RPBE predicts that RhAl (CsCl prototype), Σ5 (310)[001] symmetric tilt GB, Zr on Al site (A = 0.84 nm² per solute) (remark: not checked against measurements) has a ΔE_seg for the lowest-energy segregation site, bulk RhAl substitutional reference (negative = attractive) of -1.01 eV.
LAK on r2SCAN geometries gives an O atom (bonded to 1 In and 3 Ga; 3.08 Å from the defect) at interstitial H (charge +1; as a hydroxyl; nearest metals Ga at 2.5 Å, In at 2.6 Å, Ga at 2.6 Å, Ga at 2.7 Å and In at 2.8 Å) in amorphous indium gallium oxide with an atomic In:Ga ratio of 1:5 (remark: such values missed their lab check; a learned potential made the glass) an electric quadrupole coupling constant C_Q of the O-17 nucleus of 2.93 MHz.
optB86b-vdW on r2SCAN geometries gives Ga(Nb) in niobium disilicide (P6₂22) (remark: not checked against measurements) a Ga impurity formation energy, referenced to bulk Ga and bulk Nb of 4.08 eV.
HSE predicts that Y(Al)-Li(Al) in wurtzite aluminium nitride (charge -1, spin 1/2, about Cs symmetry, nucleus: Al with 4 N at 1.87 to 1.90 Å, 3.09 Å from the atom with the most spin) (remark: the isotropic part lacks core polarization) has a principal ²⁷Al hyperfine coupling of smallest magnitude of 3.02 MHz, an intermediate-magnitude principal value of the ²⁷Al hyperfine tensor of 3.04 MHz and a largest-magnitude principal value of the ²⁷Al hyperfine tensor of 4.24 MHz.